bare copper(111) versus amorphous Al2O3, OH coverage 7.2 nm⁻², initial uptake of HfCl4 after the inhibitor acetic acid (100 Pa; a layer with a one-molecule gap in each cell wherever it stays), precursor at 10 Pa | transition-state theory on r²SCAN+rVV10 (no better than guessing on published processes) (remark: this method missed its lab check on sticking probabilities; first steps on ideal surfaces, not a film's selectivity; one patch of a glass that a learned potential made; the limits are for a further step that takes 1 s or no time; the slab has a lower form; this approach missed its lab check on selectivity; uptake on Al2O3 is rough; uptake on Cu(111) is rough) | lower estimate of log10 of the relative uptake rate, Cu(111) vs. Al2O3, at T = 250 °C: 0.0 | lower estimate of log10 of the relative uptake rate, Cu(111) vs. Al2O3, at T = 350 °C: 0.0 | upper limit of log10 of the uptake rate on Cu(111) over that on Al2O3 at 250 °C: 6.8 | upper limit of log10 of the uptake rate on Cu(111) over that on Al2O3 at 350 °C: 6.5